compound; case; functional; ZPE correction to the adsorption energy before reaction [eV]
Si(111) covered by 1 ML F (one per top Si atom); etch step (*Si)3SiF + ClF(g) → (*Si)2SiF2 + *SiCl (ClF breaking the Si-Si back bond), 1.15 nm² supercell; r²SCAN+rVV10; 0.02